LAK ΔSCF on r²SCAN geometries gives the O atom (of those within 4 Å) whose 1s level changes most at an O vacancy holding one H (charge +1) in amorphous phase of In-Ga-Zn-O with 5:1:6 cation stoichiometry (remark: not checked against measurements; a learned potential made the glass; some sites include a lasting rearrangement of the glass) a 1-sigma scatter of the oxygen 1s core-electron binding energy shift (ΔCEBE) across 21 sites of 0.41 eV.